Computed values

* LiFe2CrV2O8 (P43212, #96), transition: Curie: HSE06 fit to orders, Monte Carlo TC from Jij fitted to HSE06 energies of spin configurations 337 K